DFT (r2SCAN) run on orthorhombic Mo₂C (molybdenum hemicarbide) (space group Pbcn), F interstitial migration, rate-limiting transition state for 3D diffusion, F with 4 Mo and 3 C neighbors finished: minimum F-Mo distance = 2.01 angstrom, minimum F-C distance = 2.22 angstrom, F offset from the nearest ideal Mo position = 1.54 angstrom, jump length λ of the fluorine atom = 3.13 angstrom